Relaxed structures from a DFT study of these cases:
- tetrakis(ethylmethylamido)hafnium adsorbed on α-cristobalite SiO2(101) with 4.9 Si-H per nm²
- the reaction Si-H* + Hf(NEtMe)4 → Si-NEtMe* + HfH(NEtMe)3 (Hf(NEtMe)4 = tetrakis(ethylmethylamido)hafnium) on α-cristobalite SiO2(101) with 4.9 Si-H per nm²
- the reaction Si-H* + Hf(NEtMe)4 → Si-Hf(NEtMe)3* + HNEtMe (Hf(NEtMe)4 = tetrakis(ethylmethylamido)hafnium) on α-cristobalite SiO2(101) with 4.9 Si-H per nm²

They can include metastable forms and reference structures, such as a clean host or a free molecule. Learned potentials proposed many of the starting structures, and made any amorphous part.

A slab (C12H48HfN4O56Si32), relaxed in r2SCAN+rVV10 with the first 40 atoms held:
153
Lattice="12.8567 0 0 -2.0524 12.6918 0 0 0 30" pbc="T T F"
H 7.08 2.814 6
H 3.353 5.987 6
H -0.375 9.16 6
H 8.755 12.333 6
H 1.73 0.184 6.474
H 10.859 3.357 6.474
H 7.132 6.53 6.474
H 3.405 9.703 6.474
O 5.86 1.102 7.332
O 2.133 4.275 7.332
O 11.262 7.448 7.332
O 7.535 10.621 7.332
Si 6.589 2.542 7.355
Si 2.862 5.715 7.355
Si -0.866 8.888 7.355
Si 8.264 12.061 7.355
Si 2.254 0.294 7.843
O 9.266 0.518 7.774
Si 11.383 3.467 7.843
O 5.539 3.691 7.774
Si 7.656 6.64 7.843
O 1.812 6.864 7.774
Si 3.929 9.813 7.843
O 10.942 10.037 7.774
O 0 2.816 7.898
O 9.129 5.989 7.898
O 5.402 9.162 7.898
O 1.675 12.335 7.898
Si 5.232 0.017 8.345
O 2.383 1.84 8.29
Si 1.505 3.19 8.345
O 11.512 5.013 8.29
Si 10.634 6.363 8.345
O 7.785 8.186 8.29
Si 6.907 9.536 8.345
O 4.058 11.358 8.29
O 7.806 2.577 8.414
O 4.078 5.75 8.414
O 0.351 8.923 8.414
O 9.48 12.096 8.414
Si 9.103 1.719 8.845
Si 5.376 4.892 8.845
Si 1.649 8.064 8.843
Si 10.779 11.238 8.845
O 10.408 2.673 8.866
O 6.68 5.846 8.865
O 2.953 9.019 8.865
O -0.774 12.193 8.865
O 5.266 0.641 9.837
O 1.541 3.825 9.831
O 10.664 6.985 9.838
O 6.943 10.162 9.836
O 8.893 1.128 10.33
O 5.172 4.298 10.331
O 1.443 7.459 10.323
O 10.581 10.646 10.332
Si 4.702 0.367 11.323
O 0.221 2.107 11.286
Si 0.97 3.54 11.311
O 9.351 5.281 11.33
Si 10.104 6.712 11.325
O 5.631 8.451 11.315
Si 6.378 9.885 11.321
O 1.896 11.629 11.322
O 3.662 1.53 11.735
O -0.075 4.696 11.731
O 9.064 7.875 11.738
O 5.335 11.045 11.733
Si 9.501 1.278 11.819
Si 5.776 4.449 11.822
Si 2.054 7.616 11.809
Si -1.674 10.806 11.824
O 10.968 0.61 11.89
O 7.243 3.779 11.904
O 3.523 6.951 11.891
O -0.207 10.139 11.919
O 5.93 6.002 12.246
O 2.201 9.173 12.219
O -1.537 12.361 12.246
Si 12.476 1.016 12.323
O 9.651 2.83 12.25
Si 8.751 4.172 12.348
Si 5.03 7.346 12.336
Si 1.309 10.519 12.346
O 5.903 0.391 12.406
O 2.166 3.562 12.398
O 11.308 6.742 12.404
O 7.579 9.914 12.404
O 8.515 0.51 12.839
Si 3.485 2.721 12.825
O 4.782 3.689 12.84
Si -0.233 5.89 12.823
O 1.069 6.85 12.829
Si 8.896 9.068 12.828
O 10.194 10.033 12.838
Si 5.167 12.234 12.827
H 12.512 1.569 13.684
H 8.788 4.686 13.725
H 5.066 7.865 13.71
H 1.374 11.015 13.729
H 3.298 2.181 14.175
H -0.41 5.35 14.175
H 8.718 8.53 14.181
H 4.993 11.689 14.177
H 2.54 8.548 14.702
H -0.01 8.748 14.697
H 9.675 11.867 14.753
H 1.149 0.188 14.964
H -0.843 11.126 15.017
H 2.595 12.118 15.545
H 5.502 0.966 15.638
C -1.176 12.005 15.578
C 10.162 11.948 15.728
C 2.523 8.571 15.803
C 0.121 8.653 15.787
H 0.083 7.579 16.032
H 4.671 8.61 15.967
H 3.925 10.211 15.95
H 2.47 7.514 16.119
H 11.824 0.148 16.221
C 4.826 0.301 16.18
H 3.874 0.818 16.31
H -0.764 9.114 16.253
C 3.812 9.187 16.311
N 1.345 9.272 16.262
H 9.874 11.078 16.323
N -0.457 12.059 16.837
H 1.607 1.484 16.885
H 3.833 9.217 17.402
H 4.378 12.164 17.35
C 1.404 0.621 17.541
C 3.377 12.599 17.517
Hf 0.87 10.713 17.615
H 0.387 0.745 17.937
H 5.6 0.817 18.116
H 1.166 7.515 18.253
N 2.562 11.662 18.27
H 2.092 0.693 18.39
H 2.374 8.361 19.225
C 1.441 7.793 19.272
N 0.054 9.856 19.285
H 4.174 10.928 19.437
H -1.213 11.527 19.526
C 3.178 11.384 19.555
H 1.637 6.879 19.835
C 0.342 8.596 19.942
H -0.574 7.983 19.997
H 10.935 9.997 20.047
C -0.984 10.573 20.005
H 2.559 10.705 20.142
H 3.316 12.305 20.142
H 0.628 8.792 20.99
H -0.684 10.781 21.043

A slab (C12H48HfN4O56Si32), relaxed in r2SCAN+rVV10 with the first 40 atoms held:
153
Lattice="12.8567 0 0 -2.0524 12.6918 0 0 0 30" pbc="T T F"
H 7.08 2.814 6
H 3.353 5.987 6
H -0.375 9.16 6
H 8.755 12.333 6
H 1.73 0.184 6.474
H 10.859 3.357 6.474
H 7.132 6.53 6.474
H 3.405 9.703 6.474
O 5.86 1.102 7.332
O 2.133 4.275 7.332
O 11.262 7.448 7.332
O 7.535 10.621 7.332
Si 6.589 2.542 7.355
Si 2.862 5.715 7.355
Si -0.866 8.888 7.355
Si 8.264 12.061 7.355
Si 2.254 0.294 7.843
O 9.266 0.518 7.774
Si 11.383 3.467 7.843
O 5.539 3.691 7.774
Si 7.656 6.64 7.843
O 1.812 6.864 7.774
Si 3.929 9.813 7.843
O 10.942 10.037 7.774
O 0 2.816 7.898
O 9.129 5.989 7.898
O 5.402 9.162 7.898
O 1.675 12.335 7.898
Si 5.232 0.017 8.345
O 2.383 1.84 8.29
Si 1.505 3.19 8.345
O 11.512 5.013 8.29
Si 10.634 6.363 8.345
O 7.785 8.186 8.29
Si 6.907 9.536 8.345
O 4.058 11.358 8.29
O 7.806 2.577 8.414
O 4.078 5.75 8.414
O 0.351 8.923 8.414
O 9.48 12.096 8.414
Si 9.104 1.719 8.844
Si 5.377 4.892 8.847
Si 1.649 8.066 8.844
Si 10.779 11.239 8.843
O 10.408 2.673 8.866
O 6.681 5.847 8.865
O 2.954 9.019 8.865
O -0.774 12.193 8.865
O 5.262 0.643 9.836
O 1.538 3.817 9.835
O 10.662 6.987 9.838
O 6.943 10.157 9.837
O 8.899 1.117 10.325
O 5.178 4.306 10.337
O 1.439 7.472 10.327
O 10.577 10.644 10.328
Si 4.7 0.357 11.32
O 0.222 2.106 11.315
Si 0.973 3.537 11.32
O 9.347 5.274 11.312
Si 10.097 6.706 11.323
O 5.634 8.435 11.313
Si 6.375 9.872 11.319
O 1.899 11.617 11.311
O 3.658 1.514 11.743
O -0.069 4.696 11.735
O 9.059 7.868 11.746
O 5.326 11.028 11.726
Si 9.508 1.265 11.815
Si 5.778 4.446 11.832
Si 2.047 7.621 11.816
Si -1.67 10.799 11.816
O 10.977 0.6 11.895
O 7.246 3.78 11.915
O 3.513 6.948 11.887
O -0.207 10.124 11.9
O 9.654 2.819 12.238
O -1.519 12.352 12.243
Si 12.484 0.998 12.337
Si 8.761 4.166 12.342
O 5.913 5.996 12.281
Si 5.017 7.344 12.342
O 2.201 9.171 12.251
Si 1.303 10.516 12.339
O 5.904 0.376 12.398
O 2.176 3.562 12.399
O 11.296 6.728 12.407
O 7.574 9.908 12.403
O 8.52 0.49 12.827
Si 3.487 2.71 12.829
O 4.791 3.667 12.84
Si -0.24 5.887 12.827
O 1.051 6.861 12.832
Si 8.897 9.072 12.827
O 10.192 10.04 12.831
Si 5.168 12.219 12.82
H 12.521 1.517 13.713
H 8.822 4.686 13.714
H 5.036 7.886 13.709
H 1.345 11.038 13.714
H 3.293 2.172 14.18
H -0.412 5.347 14.179
H 8.731 8.555 14.186
H 4.994 11.668 14.167
H 6.456 1.967 14.456
H 3.728 5.397 14.555
H 8.767 2.446 14.866
H 8.082 6.494 15.028
H 2.511 6.566 15.096
H 6.474 5.779 15.169
H 2.276 4.848 15.397
C 3.027 5.64 15.357
C 6.325 1.943 15.548
H 6.695 7.486 15.53
C 7.165 6.498 15.638
H 5.279 2.182 15.75
H 6.507 0.909 15.881
C 8.598 2.544 15.951
H 9.453 4.532 16.055
N 7.212 2.882 16.207
H 10.606 3.222 16.347
H 8.818 1.544 16.367
C 9.581 3.553 16.52
H 4.478 6.614 16.606
H 3.046 3.07 16.707
C 3.766 5.785 16.684
H 7.931 8.896 16.869
N 7.426 6.133 17.016
N 4.489 4.597 17.099
H 9.388 6.871 17.078
Hf 6.494 4.375 17.408
C 3.624 3.516 17.529
H 3.044 6.072 17.468
H 9.451 3.677 17.6
C 8.448 6.932 17.656
C 8.074 8.401 17.831
H 4.215 2.707 17.976
H 2.905 3.851 18.294
H 7.148 8.497 18.402
H 8.865 8.937 18.361
H 8.657 6.49 18.635
H 7.983 2.065 18.774
N 6.897 3.779 19.326
H 4.741 5.5 19.639
C 7.648 2.587 19.672
H 6.247 6.429 19.659
C 5.639 5.716 20.224
H 7.041 1.882 20.259
H 8.535 2.828 20.278
C 6.419 4.447 20.524
H 5.787 3.761 21.113
H 5.329 6.204 21.149
H 7.276 4.694 21.173

A slab (C12H48HfN4O56Si32), relaxed in r2SCAN+rVV10 with the first 40 atoms held:
153
Lattice="12.8567 0 0 -2.0524 12.6918 0 0 0 30" pbc="T T F"
H 7.08 2.814 6
H 3.353 5.987 6
H -0.375 9.16 6
H 8.755 12.333 6
H 1.73 0.184 6.474
H 10.859 3.357 6.474
H 7.132 6.53 6.474
H 3.405 9.703 6.474
O 5.86 1.102 7.332
O 2.133 4.275 7.332
O 11.262 7.448 7.332
O 7.535 10.621 7.332
Si 6.589 2.542 7.355
Si 2.862 5.715 7.355
Si -0.866 8.888 7.355
Si 8.264 12.061 7.355
Si 2.254 0.294 7.843
O 9.266 0.518 7.774
Si 11.383 3.467 7.843
O 5.539 3.691 7.774
Si 7.656 6.64 7.843
O 1.812 6.864 7.774
Si 3.929 9.813 7.843
O 10.942 10.037 7.774
O 0 2.816 7.898
O 9.129 5.989 7.898
O 5.402 9.162 7.898
O 1.675 12.335 7.898
Si 5.232 0.017 8.345
O 2.383 1.84 8.29
Si 1.505 3.19 8.345
O 11.512 5.013 8.29
Si 10.634 6.363 8.345
O 7.785 8.186 8.29
Si 6.907 9.536 8.345
O 4.058 11.358 8.29
O 7.806 2.577 8.414
O 4.078 5.75 8.414
O 0.351 8.923 8.414
O 9.48 12.096 8.414
Si 9.105 1.72 8.845
Si 5.377 4.892 8.845
Si 1.65 8.066 8.846
Si 10.778 11.238 8.845
O 10.408 2.674 8.865
O 6.68 5.847 8.865
O 2.953 9.02 8.865
O -0.774 12.192 8.865
O 5.252 0.646 9.833
O 1.538 3.82 9.834
O 10.661 6.981 9.839
O 6.938 10.162 9.836
O 8.907 1.128 10.331
O 5.179 4.295 10.329
O 1.451 7.474 10.333
O 10.572 10.643 10.329
Si 4.681 0.367 11.315
O 0.208 2.107 11.294
Si 0.958 3.54 11.311
O 9.329 5.282 11.329
Si 10.089 6.71 11.323
O 5.609 8.453 11.306
Si 6.363 9.884 11.317
O 1.877 11.627 11.315
O 3.643 1.53 11.733
O -0.083 4.704 11.72
O 9.054 7.879 11.73
O 5.323 11.047 11.727
Si 9.503 1.281 11.825
Si 5.769 4.451 11.825
Si 2.044 7.628 11.828
Si -1.685 10.797 11.822
O 10.97 0.614 11.921
O 7.231 3.776 11.935
O 3.511 6.96 11.928
O -0.221 10.123 11.911
O 5.922 6.005 12.244
O -1.53 12.351 12.241
Si 12.487 1.008 12.337
O 9.647 2.833 12.256
Si 5.028 7.351 12.342
O 2.188 9.181 12.256
Si 1.287 10.524 12.346
O 5.888 0.393 12.387
O 2.149 3.563 12.405
Si 8.745 4.174 12.358
O 11.288 6.734 12.407
O 7.557 9.903 12.406
O 8.504 0.513 12.828
Si 3.47 2.722 12.823
O 4.759 3.698 12.831
Si -0.248 5.889 12.82
O 1.046 6.86 12.836
Si 8.881 9.066 12.826
O 10.173 10.04 12.836
Si 5.153 12.242 12.816
H 12.563 1.541 13.704
H 8.8 4.691 13.734
H 5.098 7.873 13.715
H 1.329 11.053 13.718
H 3.295 2.185 14.177
H -0.422 5.337 14.168
H 8.707 8.519 14.175
H 4.961 11.709 14.165
H 8.249 11.868 14.331
H 6.161 1.872 14.442
H 10.411 1.593 14.969
H 7.787 2.078 15.068
H 6.548 4.217 15.137
H 3.418 8.891 15.124
C 6.731 2.07 15.363
H 5.536 10.132 15.431
C 8.222 11.631 15.405
H 7.633 10.717 15.529
H 4.616 0.406 15.598
H 3.098 10.521 15.732
H 9.253 11.396 15.715
C 6.343 3.451 15.888
C 10.503 1.234 16.011
C 3.547 9.557 15.98
H 11.573 1.004 16.149
H 5.28 3.506 16.126
N 9.716 0.029 16.183
N 6.525 0.988 16.314
C 5.027 9.733 16.317
C 5.122 0.69 16.535
H 5.483 8.747 16.502
H 10.706 3.25 16.746
H 6.907 3.695 16.791
H 2.994 9.129 16.818
H 9.063 2.628 16.863
H 4.57 1.539 16.96
C 10.118 2.356 16.96
H 2.963 12.546 17.233
Hf 5.904 12.548 17.226
N 5.284 10.609 17.45
H 10.292 2.069 17.999
C 4.949 9.984 18.717
H 5.49 9.034 18.847
H 3.877 9.762 18.814
H 6.839 2.238 18.985
N 8.127 0.626 19.095
H 7.664 11.956 19.306
H 5.216 10.64 19.547
C 7.493 1.766 19.724
C 9.196 0.041 19.882
H 8.257 2.515 19.996
H 9.951 0.79 20.167
H 5.896 0.693 20.714
H 6.788 12.253 20.804
C 6.673 1.418 20.964
H 6.194 2.311 21.371
H 7.295 0.991 21.753

A slab (C12H48HfN4O56Si32), relaxed in r2SCAN+rVV10 with the first 40 atoms held:
153
Lattice="12.8567 0 0 -2.0524 12.6918 0 0 0 30" pbc="T T F"
H 7.08 2.814 6
H 3.353 5.987 6
H -0.375 9.16 6
H 8.755 12.333 6
H 1.73 0.184 6.474
H 10.859 3.357 6.474
H 7.132 6.53 6.474
H 3.405 9.703 6.474
O 5.86 1.102 7.332
O 2.133 4.275 7.332
O 11.262 7.448 7.332
O 7.535 10.621 7.332
Si 6.589 2.542 7.355
Si 2.862 5.715 7.355
Si -0.866 8.888 7.355
Si 8.264 12.061 7.355
Si 2.254 0.294 7.843
O 9.266 0.518 7.774
Si 11.383 3.467 7.843
O 5.539 3.691 7.774
Si 7.656 6.64 7.843
O 1.812 6.864 7.774
Si 3.929 9.813 7.843
O 10.942 10.037 7.774
O 0 2.816 7.898
O 9.129 5.989 7.898
O 5.402 9.162 7.898
O 1.675 12.335 7.898
Si 5.232 0.017 8.345
O 2.383 1.84 8.29
Si 1.505 3.19 8.345
O 11.512 5.013 8.29
Si 10.634 6.363 8.345
O 7.785 8.186 8.29
Si 6.907 9.536 8.345
O 4.058 11.358 8.29
O 7.806 2.577 8.414
O 4.078 5.75 8.414
O 0.351 8.923 8.414
O 9.48 12.096 8.414
Si 5.377 4.896 8.838
Si 1.65 8.067 8.844
Si 10.776 11.239 8.842
Si 9.101 1.715 8.852
O 10.407 2.672 8.865
O 6.683 5.845 8.866
O 2.953 9.019 8.865
O -0.776 12.192 8.865
O 5.269 0.626 9.846
O 1.536 3.832 9.83
O 10.674 6.984 9.837
O 6.958 10.157 9.829
O 8.889 1.128 10.338
O 5.167 4.315 10.327
O 1.442 7.478 10.332
O 10.561 10.646 10.327
Si 4.711 0.359 11.338
O 0.203 2.119 11.279
Si 0.948 3.553 11.303
O 9.327 5.291 11.315
Si 10.078 6.724 11.31
O 5.499 8.611 11.349
Si 6.322 10.019 11.31
O 1.803 11.673 11.319
O 5.408 11.282 11.625
O 3.725 1.592 11.731
O -0.092 4.717 11.718
O 9.039 7.899 11.682
Si 9.471 1.256 11.838
Si 5.754 4.546 11.811
Si 2.025 7.653 11.828
Si -1.713 10.802 11.822
O 10.962 0.632 11.916
O 3.49 6.991 11.95
O -0.255 10.118 11.928
O 7.201 3.846 11.953
O 5.925 6.113 12.173
O 2.164 9.209 12.247
O -1.545 12.358 12.24
Si 12.477 1.019 12.315
O 9.596 2.826 12.252
Si 8.735 4.189 12.343
Si 5 7.44 12.338
Si 1.253 10.545 12.339
O 2.135 3.57 12.4
O 11.263 6.744 12.413
O 7.525 9.928 12.405
O 5.847 0.308 12.469
Si 3.492 2.783 12.8
O 4.729 3.831 12.839
Si -0.265 5.906 12.812
O 1.021 6.887 12.836
Si 8.84 9.077 12.784
O 10.135 10.053 12.835
O 8.549 0.492 12.904
Si 5.149 12.233 13.022
H 12.562 1.561 13.681
H 8.818 4.709 13.722
H 5.076 7.889 13.739
H 1.291 11.054 13.72
H 6.199 2.225 13.874
H 5.056 11.045 13.904
H 8.681 8.482 14.117
H 3.334 2.252 14.162
H -0.433 5.35 14.161
H 7.842 2.283 14.48
C 6.826 1.972 14.731
H 4.718 0.559 14.843
H 10.126 0.908 14.764
N 6.845 0.492 14.874
H 3.364 11.642 15.039
H 10.282 2.641 15.067
C 5.528 -0.001 15.318
C 10.383 1.649 15.53
H 8.984 10.388 15.516
H 4.666 9.982 15.618
H 6.428 3.821 15.745
H 6.941 9.059 15.692
H 11.441 1.498 15.774
C 6.341 2.752 15.946
H 5.292 2.548 16.17
H 9.049 11.961 16.322
H 5.369 0.068 16.405
N 7.161 11.024 16.394
C 8.613 10.964 16.373
C 6.603 9.686 16.53
Hf 8.143 0.052 16.578
C 5.085 9.67 16.576
N 9.52 1.504 16.688
H 6.935 2.547 16.845
H 4.719 8.663 16.779
H 9.686 3.501 17.294
H 9.002 10.477 17.282
H 7.005 9.214 17.443
H 4.698 10.323 17.367
C 9.764 2.491 17.727
H 11.945 2.504 17.727
H 5.448 1.065 18.251
N 7.317 0.126 18.433
C 11.116 2.344 18.418
H 8.967 2.403 18.47
H 11.219 1.346 18.849
C 6.047 0.532 18.991
H 7.2 12.246 18.981
H 11.212 3.077 19.221
H 3.393 12.379 19.353
H 5.765 10.262 19.461
C 6.217 12.38 19.453
H 6.194 1.215 19.84
H 8.399 0.494 20.194
C 5.843 11.087 20.171
H 4.891 11.18 20.695
H 6.604 10.83 20.91

A slab (C12H48HfN4O56Si32), relaxed in r2SCAN+rVV10 with the first 40 atoms held:
153
Lattice="12.8567 0 0 -2.0524 12.6918 0 0 0 30" pbc="T T F"
H 7.08 2.814 6
H 3.353 5.987 6
H -0.375 9.16 6
H 8.755 12.333 6
H 1.73 0.184 6.474
H 10.859 3.357 6.474
H 7.132 6.53 6.474
H 3.405 9.703 6.474
O 5.86 1.102 7.332
O 2.133 4.275 7.332
O 11.262 7.448 7.332
O 7.535 10.621 7.332
Si 6.589 2.542 7.355
Si 2.862 5.715 7.355
Si -0.866 8.888 7.355
Si 8.264 12.061 7.355
Si 2.254 0.294 7.843
O 9.266 0.518 7.774
Si 11.383 3.467 7.843
O 5.539 3.691 7.774
Si 7.656 6.64 7.843
O 1.812 6.864 7.774
Si 3.929 9.813 7.843
O 10.942 10.037 7.774
O 0 2.816 7.898
O 9.129 5.989 7.898
O 5.402 9.162 7.898
O 1.675 12.335 7.898
Si 5.232 0.017 8.345
O 2.383 1.84 8.29
Si 1.505 3.19 8.345
O 11.512 5.013 8.29
Si 10.634 6.363 8.345
O 7.785 8.186 8.29
Si 6.907 9.536 8.345
O 4.058 11.358 8.29
O 7.806 2.577 8.414
O 4.078 5.75 8.414
O 0.351 8.923 8.414
O 9.48 12.096 8.414
Si 9.105 1.722 8.838
Si 5.376 4.894 8.843
Si 1.647 8.067 8.84
O 10.41 2.672 8.865
O 6.68 5.846 8.865
O 2.953 9.019 8.866
Si 10.774 11.231 8.857
O -0.776 12.187 8.866
O 5.251 0.645 9.835
O 1.58 3.835 9.822
O 10.676 6.98 9.832
O 6.951 10.144 9.846
O 8.889 1.144 10.326
O 5.171 4.305 10.331
O 1.425 7.479 10.324
O 10.556 10.642 10.347
O 0.204 2.119 11.217
Si 4.679 0.38 11.317
Si 0.954 3.551 11.275
Si 10.062 6.874 11.325
O 1.895 11.632 11.339
O 9.199 5.491 11.397
O 5.581 8.522 11.379
Si 6.418 9.91 11.351
O -0.103 4.712 11.634
O 9.205 8.177 11.648
O 3.633 1.543 11.724
O 5.42 11.139 11.721
Si 9.484 1.392 11.804
Si 5.749 4.483 11.828
Si 2.026 7.619 11.813
Si -1.706 10.793 11.841
O 10.936 0.694 11.931
O 3.497 6.962 11.884
O -0.222 10.154 11.909
O 7.214 3.821 11.956
O 9.656 2.965 12.144
O 5.898 6.039 12.247
O -1.573 12.375 12.203
Si 12.476 1.048 12.278
Si 8.72 4.281 12.349
O 2.167 9.167 12.268
O 5.88 0.427 12.398
O 2.111 3.556 12.407
O 11.282 6.753 12.401
Si 4.991 7.375 12.352
Si 1.286 10.523 12.35
O 7.574 9.907 12.467
O 8.469 0.682 12.845
Si 3.452 2.736 12.811
O 4.732 3.725 12.83
Si -0.271 5.872 12.755
O 1.042 6.822 12.815
Si 5.181 12.324 12.796
O 10.246 10.083 12.974
Si 8.897 9.11 13.05
H 12.579 1.612 13.636
H 4.982 7.845 13.746
H 1.336 11.034 13.732
H 8.796 4.69 13.762
H 8.778 7.905 13.906
H -0.427 5.25 14.076
H 5.014 11.776 14.15
H 9.019 11.89 14.108
H 3.286 2.19 14.164
H 7.312 11.693 14.429
H 6.598 9.227 14.579
H -1.85 12.066 14.618
C 8.305 11.47 14.813
H 10.553 6.402 14.934
N 8.517 10.018 14.934
H -0.199 12.47 15.047
H 0.064 7.317 15.073
C 7.281 9.351 15.429
C -1.207 12.322 15.459
H 7.549 8.338 15.746
H 8.401 12.005 15.773
H 0.506 0.597 15.86
C 10.438 6.827 15.939
H 0.267 8.868 15.876
H 9.369 7.068 16.024
C -0.219 7.895 15.956
N 11.197 8.068 16.043
H 6.11 11.003 16.229
Hf 10.237 9.81 16.289
C 6.514 10.042 16.546
N -1.226 11.274 16.459
H 11.814 5.406 16.834
H 0.194 7.382 16.833
H 5.668 9.412 16.829
H 10.124 4.916 16.887
C 10.796 5.772 16.978
H 0.689 11.797 17.089
H 7.136 10.196 17.426
C -0.295 11.58 17.534
H 10.718 6.169 17.992
H -0.606 12.511 18.038
H 8.889 7.691 18.118
H 0.226 9.556 18.109
N 9.379 9.713 18.122
H 9.486 11.807 18.307
C -0.139 10.477 18.566
C 8.935 8.523 18.827
C 9.183 10.931 18.889
H -1.082 10.254 19.063
H 7.904 8.674 19.186
H 8.127 11.066 19.167
H 0.582 10.782 19.326
H 10.844 7.937 19.657
H 9.767 10.949 19.819
C 9.824 8.118 20
H 9.449 7.206 20.467
H 9.856 8.893 20.768

A slab (C12H48HfN4O56Si32), relaxed in r2SCAN+rVV10 with the first 40 atoms held:
153
Lattice="12.8567 0 0 -2.0524 12.6918 0 0 0 30" pbc="T T F"
H 7.08 2.814 6
H 3.353 5.987 6
H -0.375 9.16 6
H 8.755 12.333 6
H 1.73 0.184 6.474
H 10.859 3.357 6.474
H 7.132 6.53 6.474
H 3.405 9.703 6.474
O 5.86 1.102 7.332
O 2.133 4.275 7.332
O 11.262 7.448 7.332
O 7.535 10.621 7.332
Si 6.589 2.542 7.355
Si 2.862 5.715 7.355
Si -0.866 8.888 7.355
Si 8.264 12.061 7.355
Si 2.254 0.294 7.843
O 9.266 0.518 7.774
Si 11.383 3.467 7.843
O 5.539 3.691 7.774
Si 7.656 6.64 7.843
O 1.812 6.864 7.774
Si 3.929 9.813 7.843
O 10.942 10.037 7.774
O 0 2.816 7.898
O 9.129 5.989 7.898
O 5.402 9.162 7.898
O 1.675 12.335 7.898
Si 5.232 0.017 8.345
O 2.383 1.84 8.29
Si 1.505 3.19 8.345
O 11.512 5.013 8.29
Si 10.634 6.363 8.345
O 7.785 8.186 8.29
Si 6.907 9.536 8.345
O 4.058 11.358 8.29
O 7.806 2.577 8.414
O 4.078 5.75 8.414
O 0.351 8.923 8.414
O 9.48 12.096 8.414
Si 9.103 1.719 8.845
Si 5.376 4.892 8.845
Si 1.65 8.066 8.845
Si 10.779 11.239 8.844
O 10.408 2.672 8.866
O 6.68 5.846 8.866
O 2.954 9.019 8.865
O -0.774 12.192 8.865
O 5.268 0.639 9.837
O 1.544 3.823 9.832
O 10.661 6.985 9.839
O 6.941 10.158 9.837
O 8.895 1.12 10.327
O 5.165 4.297 10.328
O 1.449 7.475 10.332
O 10.575 10.644 10.327
Si 4.719 0.34 11.324
O 0.246 2.074 11.27
Si 0.981 3.513 11.311
O 9.368 5.259 11.322
Si 10.111 6.695 11.329
O 5.668 8.425 11.329
Si 6.397 9.868 11.327
O 1.944 11.586 11.315
O -0.077 4.652 11.747
Si 9.514 1.261 11.812
O 3.66 1.481 11.751
Si 5.782 4.427 11.815
Si 2.064 7.601 11.82
O 9.068 7.845 11.766
Si -1.662 10.786 11.812
O 5.34 11.012 11.751
O 10.983 0.597 11.871
O 7.25 3.759 11.87
O 3.539 6.95 11.881
O -0.191 10.128 11.875
Si 12.49 0.995 12.313
O 9.657 2.81 12.251
Si 8.753 4.152 12.334
O 5.932 5.974 12.265
Si 5.046 7.327 12.344
O 2.19 9.144 12.29
Si 1.313 10.504 12.344
O -1.524 12.338 12.252
O 5.925 0.379 12.4
O 2.181 3.532 12.395
O 11.326 6.72 12.397
O 7.607 9.914 12.397
O 8.537 0.482 12.832
Si 3.496 2.687 12.827
O 4.797 3.649 12.828
Si -0.227 5.856 12.826
O 1.091 6.796 12.823
Si 8.912 9.056 12.841
O 10.224 10.002 12.829
Si 5.181 12.216 12.83
H 12.523 1.557 13.671
H 8.768 4.664 13.709
H 5.071 7.846 13.721
H 1.337 11.046 13.712
H 3.313 2.162 14.184
H -0.411 5.333 14.184
H 8.726 8.545 14.201
H 5.003 11.69 14.187
H 0.14 8.504 14.431
H 9.248 11.882 14.425
H -1.251 12.29 14.925
H -0.951 9.767 15.001
H 9.856 6.514 15.168
C -0.467 8.826 15.278
H 9.438 0.517 15.373
H -1.253 8.077 15.422
H 8.302 10.914 15.537
C 8.995 11.763 15.491
H 8.265 6.135 15.833
H 10.966 1.207 15.917
C 10.325 0.325 15.98
C 9.337 6.103 16.038
C -1.552 12.322 15.984
H 9.623 5.054 16.142
H 0.284 0.679 16.231
H 7.42 8.274 16.314
H 1.2 9.701 16.319
N 10.188 11.433 16.251
C 0.391 8.977 16.523
H -0.68 12.027 16.578
H 0.895 8.019 16.734
H 10.018 0.205 17.021
C 9.693 6.883 17.3
N 9.339 8.288 17.262
C 7.911 8.533 17.263
H 7.705 9.597 17.443
H 10.771 6.807 17.477
Hf 10.507 9.926 17.589
N -0.373 9.396 17.682
H 7.403 7.973 18.064
H 9.203 6.399 18.164
H 12.268 0.005 18.715
H 1.294 10.225 18.694
C 0.476 9.504 18.852
H 0.944 8.539 19.102
N 10.104 10.72 19.43
C 10.059 12.155 19.649
H -0.098 9.838 19.717
H 9.098 8.153 19.937
H 10.86 8.157 20.057
H 9.088 12.473 20.059
H 10.831 12.477 20.364
C 9.938 8.501 20.538
C 9.921 10.013 20.684
H 8.973 10.32 21.156
H 10.714 10.317 21.39
H 9.88 8.026 21.518
